Calculated properties

compound  space group  case  functional  result
InAlO₃  No. 62  oxygen vacancy  the study of a defect (r²SCAN+rVV10, against HSE06's band edges)  ΔEf of the defect at midgap under optimal growth conditions for its formation 0.57 eV
Al16P8I13Br11  P1  Te on I's site  the study of a defect (r²SCAN, against HSE06's band edges)  ΔEf of the defect at midgap under optimal growth conditions for its formation 0.69 eV
SrCaB₁₀C₄N₄H₆  No. 8  boron-site beryllium  the study of a defect (r²SCAN, against HSE06's band edges)  ΔEf of the defect at midgap under optimal growth conditions for its formation 0.47 eV
Cu₇HgTeI₇  No. 160  interstitial hydrogen  the study of a defect (r²SCAN, against HSE06's band edges)  ΔEf of the defect at midgap under optimal growth conditions for its formation 1.51 eV
Zn₃BeTe₄  No. 31  interstitial hydrogen  the study of a defect (r²SCAN+rVV10, against HSE06's band edges)  ΔEf of the defect at midgap under optimal growth conditions for its formation 1.64 eV
LaScSeS₂  No. 62  sulfur-site phosphorus  the study of a defect (r²SCAN, against HSE06's band edges)  ΔEf of the defect at midgap under optimal growth conditions for its formation 1.00 eV
Sc₄Hf₃O₁₂  No. 2  interstitial copper  the study of a defect (r²SCAN, against HSE06's band edges)  ΔEf of the defect at midgap under optimal growth conditions for its formation 2.79 eV; copper interstitial defect formation energy relative to the pure element, with the Fermi level at midgap 2.79 eV
BeSi2CN2  Cmc21  V on Be's site  the study of a defect (r²SCAN, against HSE06's band edges)  ΔEf of the defect at midgap under optimal growth conditions for its formation 2.43 eV
wurtzite BeS  P63mc  Ag on Be's site  the study of a defect (r²SCAN, against HSE06's band edges, with one trapped carrier's self-interaction removed)  ΔEf of the defect at midgap under optimal growth conditions for its formation 0.57 eV
CdBeTe₂  No. 33  tellurium-site antimony  the study of a defect (r²SCAN+rVV10, against HSE06's band edges, with one trapped carrier's self-interaction removed)  ΔEf of the defect at midgap under optimal growth conditions for its formation 0.20 eV
La₃YSe₆  No. 148  lanthanum-site calcium  the study of a defect (r²SCAN, against HSE06's band edges)  ΔEf of the defect at midgap under optimal growth conditions for its formation 0.19 eV
Ba₃Sn₂Te₆  No. 167  interstitial hydrogen  the study of a defect (r²SCAN, against HSE06's band edges)  ΔEf of the defect at midgap under optimal growth conditions for its formation 1.27 eV
CdZnTe2  I-42d  interstitial H  the study of a defect (r²SCAN+rVV10, against HSE06's band edges)  ΔEf of the defect at midgap under optimal growth conditions for its formation 2.11 eV
ScNbSi₂O₈  No. 119  interstitial hydrogen  the study of a defect (r²SCAN, against HSE06's band edges, with one trapped carrier's self-interaction removed)  ΔEf of the defect at midgap under optimal growth conditions for its formation 0.33 eV
AgPS₃  No. 12  phosphorus-site silicon  the study of a defect (r²SCAN+rVV10, against HSE06's band edges)  ΔEf of the defect at midgap under optimal growth conditions for its formation 0.30 eV
Li4Ca2Cu6As4S13  I-42m  Ni on Cu's site  the study of a defect (r²SCAN, against HSE06's band edges)  ΔEf of the defect at midgap under optimal growth conditions for its formation 0.86 eV
Sb₂O₃  No. 14  oxygen-site fluorine  the study of a defect (r²SCAN+rVV10, against HSE06's band edges)  ΔEf of the defect at midgap under optimal growth conditions for its formation 0.51 eV
ordered Cd₀.₈Zn₀.₂O  No. 36  oxygen-site fluorine  the study of a defect (r²SCAN+rVV10, against HSE06's band edges)  ΔEf of the defect at midgap under optimal growth conditions for its formation -1.75 eV
K₂Au₂TiTe₄  No. 132  interstitial hydrogen  the study of a defect (r²SCAN+rVV10, against HSE06's band edges)  ΔEf of the defect at midgap under optimal growth conditions for its formation 1.69 eV
BiAsO₄  No. 141  arsenic-site germanium  the study of a defect (r²SCAN, against HSE06's band edges, with one trapped carrier's self-interaction removed)  ΔEf of the defect at midgap under optimal growth conditions for its formation 0.19 eV
Ag₂AlBO₄  No. 82  silver vacancy  the study of a defect (r²SCAN, against HSE06's band edges, with one trapped carrier's self-interaction removed)  ΔEf of the defect at midgap under optimal growth conditions for its formation 0.47 eV
K₃SbO  No. 2  interstitial hydrogen  the study of a defect (r²SCAN+rVV10, against HSE06's band edges)  ΔEf of the defect at midgap under optimal growth conditions for its formation 1.01 eV
Ag₂AlBSe₄  No. 82  interstitial hydrogen  the study of a defect (r²SCAN, against HSE06's band edges)  ΔEf of the defect at midgap under optimal growth conditions for its formation 1.42 eV
Al₅As₃S₃  No. 24  arsenic-site germanium  the study of a defect (r²SCAN+rVV10, against HSE06's band edges, with one trapped carrier's self-interaction removed)  ΔEf of the defect at midgap under optimal growth conditions for its formation 0.90 eV